Calculated properties

Task: estimate the HSE06 result for the F_O-Si_Hf complex in m-hafnium oxide (charge 0, spin 1/2, on the O site with 3 Hf at a mean 2.08 Å, about C1 symmetry, nucleus: Hf with 7 O at 2.03 to 2.24 Å, 3.48 Å from the atom with the most spin) (remark: the isotropic part lacks core polarization).
Answer: principal component of A(¹⁷⁷Hf) with the smallest absolute value 8.23 MHz, intermediate-magnitude principal value of the ¹⁷⁷Hf hyperfine tensor 8.48 MHz and hafnium-177 hyperfine interaction tensor eigenvalue farthest from zero 10.7 MHz

Task: estimate the r2SCAN result for an In atom (bonded to 5 O at 2.05 to 2.19 Å) in amorphous InZnO_x (In/Zn = 2/1) (undefected host, quenched structure no. 7) (remark: such values missed their lab check, which had only other elements; a learned potential made the glass; the sign means little, as η is near 1).
Answer: ¹¹⁵In quadrupole coupling C_Q (eQV_zz/h) 196 MHz and EFG asymmetry parameter η 0.96

Q: What does r²SCAN+rVV10 give for the ligand transfer F* + AlCl(CH3)2 → Cl* + AlF(CH3)2, which hands Cl to a top In atom (originally bonded to 6 F; already with 2 Cl in place of as many F) on InF3(01-12) facet (1.17 nm² supercell) (remark: the ligand ends on another atom)?
A: The ΔZPE of reaction (separated reactants → separated products) is 0.00 eV.

Task: estimate the RPBE//rev-vdW-DF2 result for the reaction SiH3N(CH3)2* → N(CH3)2* + SiH3* on Ni-terminated δ-Ni2Si(100) (axes b < a < c) precovered with 2.9 CH2CHCH2 per nm² (supercell area of 1.05 nm²) (remark: the layer rearranges into a higher form than its reference, and a lower one may exist; it may split as it lands; the barrier may be too high, as the path starts above the reactants' lowest state).
Answer: Ea from the adsorbed reactant 1.74 eV

Q: What does HSE06 on r²SCAN geometries give for an O atom (bonded to 3 In; 1.93 Å from the defect) at interstitial H (charge -1; as a hydroxyl; nearest metals In at 2.4 Å, Ga at 2.6 Å, In at 2.6 Å, In at 2.7 Å and In at 2.8 Å) in amorphous InGaO_x (In/Ga = 3/1) (remark: such values missed their lab check; a learned potential made the glass; it may ionize in a larger cell; metals trap two of the electrons, and in HSE06 such forms are almost never as stable as charge +1)?
A: The ¹⁷O quadrupole coupling C_Q (eQV_zz/h) is 5.02 MHz.

Q: What does r2SCAN give for the full screw dislocation in aluminum arsenide (AlAs) (space group No. 216) (b = 1/2⟨110⟩, ξ ∥ ⟨110⟩, most favourable core geometry identified, periodic array of dipoles with cores spaced 19 Å) (remark: not checked against measurements)?
A: The pre-logarithmic factor of the dislocation elastic energy is 0.336 eV/Å and the excess volume per unit length, mean of two unlike cores is 2.5 Å³/Å.

Task: estimate the r2SCAN result for scandium trialuminide (Al3Sc) (space group No. 221) (Cu3Au-type (L1_2), tensile loading in the [211] direction, zero transverse and shear stresses).
Answer: length of the most stretched Al–Sc bond at 0% tensile strain 2.887 angstrom, length of the most stretched Al–Sc bond at 1% tensile strain 2.908 angstrom, length of the most stretched Al–Sc bond at 2.5% tensile strain 2.939 angstrom, length of the most stretched Al–Sc bond at 5% tensile strain 2.991 angstrom, length of the most stretched Al–Sc bond at 7.5% tensile strain 3.045 angstrom and length of the most stretched Al–Sc bond at 10% tensile strain 3.098 angstrom

Q: What does optB88-vdW//rev-vdW-DF2 give for MoOBr2* → MoOBr* + Br* on the Si-terminated Mo5Si3(110) surface (remark: this method puts whole depositions too far uphill)?
A: The energy of reaction with all species adsorbed separately is -0.16 eV.

Task: estimate the r2SCAN result for H interstitial in amorphous In-Sn-O (In:Sn = 5:1) (155-atom model no. 4) (remark: a learned potential made the glass; not checked against measurements).
Answer: mean energy over all O sites relative to the most stable form found, charge +1 1.06 eV and energy standard deviation across all O sites, charge +1 0.37 eV

Task: estimate the HSE06 result for Mg on Al's site next to Zr on Al's site in α-Al2O3 (space group R-3c) (charge -1, spin 1/2, about C1 symmetry, nucleus: Mg with 6 O at 1.92 to 2.13 Å, part of the defect, 2.83 Å from the atom with the most spin).
Answer: magnesium-25 quadrupole coupling constant eQV_zz/h -4.48 MHz, EFG asymmetry parameter η 0.73 and site spin magnetisation (Voronoi-cell integration) 0.004 electrons

Task: estimate the transition-state theory on rev-vdW-DF2 result for a single Zr adatom on θ-TaN(0001), with a full layer of NH in the places of the next N (remark: the same calculation in r2SCAN+rVV10 missed its lab check on barriers; it has partly or wholly broken a bond of the surface; an idealized termination; the prefactor is assumed, and may be tenfold off).
Answer: hop frequency per pathway in the easiest direction at 25 °C 5.5e-13 s⁻¹, hop frequency per pathway in the easiest direction at 100 °C 7.5e-08 s⁻¹, hop frequency per pathway in the easiest direction at 250 °C 0.058 s⁻¹ and hop frequency per pathway in the easiest direction at 400 °C 110 s⁻¹

Q: What does HSE06-D3(BJ)//r²SCAN+rVV10 with a CCSD(T) cluster correction give for the etch step (*O)SiF(CH3)2 + HF(g) + NH3(g) → *OH + NH3(g) + SiF2(CH3)2(g) (HF breaking the last Si-O back bond, with NH3 as the proton's relay) on α-cristobalite SiO2(101) surface with 4.9 single silanols/nm² (cell area 1.63 nm²) (remark: not checked against measurements; a proton is already shared or passed in the adsorbed state)?
A: The ΔE_ads of the co-adsorbed reactant pair (negative if favorable) is -1.61 eV.

Q: What does ωB97X-D3(BJ) give for the transition state of the gas-phase silylation Ta((CH3)3CN)(N(CH3)2)3 + SiH2Cl2 → Ta((CH3)3CN)(N(CH3)2)2(SiHCl2) + HN(CH3)2 (on the singlet surface)?
A: The d(Ta–N) of the breaking bond is 2.13 angstrom, the order of the breaking tantalum-nitrogen bond from Mayer analysis is 0.66, the d(H–Si) of the breaking bond is 1.91 angstrom, the order of the breaking hydrogen-silicon bond from Mayer analysis is 0.70, the Ta···Si separation in the nascent bond is 3.99 angstrom and the MBO of the forming Ta–Si bond is 0.03.

Q: What does HSE06 give for the Co_Hf defect in HZO (HfZrO4) (space group No. 7) (polar orthorhombic phase, Hf and Zr in alternate (001) planes, charge -2, spin 3/2, about C1 symmetry, nucleus: Co with 6 O at 2.08 to 2.28 Å, part of the defect and with the most spin) (remark: not checked against measurements)?
A: The quadrupolar coupling constant CQ of ⁵⁹Co is -62.8 MHz and the EFG asymmetry parameter η is 0.76.

Q: What does RPBE//r²SCAN+rVV10 give for the removal of one surface atom as SiCl3(g) on HCl/Si(100) at a coverage of 5.1 HCl per nm², starting from the clean p(2×2) buckled-dimer surface (1.18 nm² supercell) (remark: not checked against measurements; a rebuilt layer, which a real surface needn't reach; an upper bound)?
A: The E_removal (easiest site found, any ligands from the surface) is 2.30 eV.

Q: What does harmonic transition-state theory on r²SCAN+rVV10//rev-vdW-DF2 give for the reaction Zr(CH3CH(CH2)CH3)Cl3* → ZrCl3* + CH3CH(CH2)CH3* on Al-terminated D023-ZrAl3(110) (remark: the same calculation in rev-vdW-DF2 missed its lab check on barriers)?
A: The log₁₀ of the forward rate constant kf (s⁻¹) at 200 °C is 7.9, the log₁₀ of the forward rate constant kf (s⁻¹) at 300 °C is 9.0, the log₁₀ of the forward rate constant kf (s⁻¹) at 400 °C is 9.7 and the log10 of the reverse rate coefficient in s⁻¹ per surface site at 300 °C, for unit coverages of the reacting species is 11.9.

Task: estimate the HSE06-D3(BJ)//r²SCAN+rVV10 result for the ligand transfer F* + Ga(CH3)3 → CH3* + GaF(CH3)2, which hands CH3 to a top Sc atom (originally bonded to 5 F) on fivefold site of ScF3(100) (1.62 nm² supercell) (remark: r2SCAN+rVV10 missed its lab check on barriers; a lower path may exist).
Answer: reaction barrier with respect to the adsorbed reactant 1.23 eV, transition state energy with respect to the separated reactants -0.05 eV, reverse activation energy from the adsorbed products 0.21 eV and effective barrier including desorption, defined as the largest rise from any state to a later state 2.80 eV

Q: What does rev-vdW-DF2 give for the TS geometry for migration of atomic nitrogen into the RuAl(110) surface terminated by both Al and Ru (5.3 nitrogen atoms per square nanometre adsorbed (4 per cell), the most weakly bound one between its most stable site up to 2.15 Å deep and its most stable site 2.15 to 4.3 Å deep, the others staying on the surface)?
A: The maximum host-atom displacement induced by all N atoms in the cell is 0.34 angstrom and the host deformation energy E_def (per cell, all N atoms combined) is 2.10 eV.

Task: estimate the RPBE//rev-vdW-DF2 result for the elementary step CH3CH2C* → CH3CHC* + H* on the Si-terminated (210) surface of HfSi (cell with b < c < a) (remark: not checked against measurements).
Answer: energy of reaction with all species adsorbed separately 0.22 eV

Task: estimate the DD-r²SCAN result for Cl on O's site next to a vacancy of Cu in Cu2O (space group Pn-3m) (in its lowest form at each charge) (remark: not checked against measurements).
Answer: V_rel (q = 0) 1.5 Å³, strain derivative of the formation energy in charge state 0 under tensile biaxial strain in the (001) plane -3 meV/%, strain derivative of the defect formation energy for uniaxial stress along [110] (tensile strain positive), charge state 0, minimum over defect orientations -5 meV/% and strain derivative of the defect formation energy for uniaxial stress along [110] (tensile strain positive), charge state 0, maximum over defect orientations 3 meV/%

Q: What does PBEsol ΔSCF on r²SCAN+rVV10 geometries give for a C atom (in C14H17Ru; bonded to H and 2 C, and to 3 Ta of the surface) of reacted Ru(EtCp)2 (split into C14H17Ru (on Ta) and H (on Ta)) on Ta(110) (clean surface) (surface coverage 0.81 nm⁻²) (remark: its lab check passed, but had no case like this; other products may be lower)?
A: The binding energy of the C 1s photoemission line (zero at the Fermi level, calibrated using one measured line) is 284.70 eV.

Q: What does HSE06 give for an interstitial H atom near the interface of a HfO2 layer on Ge(001) (7.0 Å from interface 1 into the Ge, upper Ge(001)–HfO2 interface, q = +1: bonded to 2 Ge, q = -1: bonded to 1 Ge) (remark: one site in one model; a metastable level; this method missed its lab check; includes rebonding)?
A: The optical (vertical) transition level ε_opt(-1→0) above the valence band edge of Ge is -0.19 eV, the reorganization energy in the final charge state, q = -1 → 0 is 0.36 eV and the ΔQ = (Σ mi ΔR_i²)^½ between charge states 0 and -1 is 9.0 amu^½ Å.

Task: estimate the PBEsol ΔSCF on r²SCAN+rVV10 geometries result for a C atom (bonded to 3 H and C; one of 2 alike) of intact adsorbed SiH3(NEt2) on bare Mo(110) (coverage 0.89 per nm²) (remark: not checked against measurements; at best metastable, as a reacted form is lower; the hole is probably overscreened in this small cell; a charge-transfer final state, so the main line may lie higher).
Answer: core-level C 1s binding-energy shift (relative to C bonded to 3 H and C in gaseous SiH3(NEt2), after adding the adsorbate-free surface's work function) -0.54 eV

Q: What does r²SCAN with HSE06 band edges give for the Sn_Zn defect in Zn4SeS3 (space group No. 215) (ordered phase of the alloy) (remark: a charge may not be stable)?
A: The E_ZPL (hole capture, initial charge 0) is 1.54 eV, the dFC (hole capture, initial charge state 0) is 0.59 eV, the average vibrational quantum for hole capture by a center of charge 0 is 26 meV, the lower bound on the electron–phonon coupling strength (Huang–Rhys S) for hole capture at defect charge 0 is 22.6, the classical barrier for nonradiative hole capture in charge state 0 is 0.38 eV and the full width at half maximum of the emission band at 300 K for hole capture at charge 0 is 0.43 eV.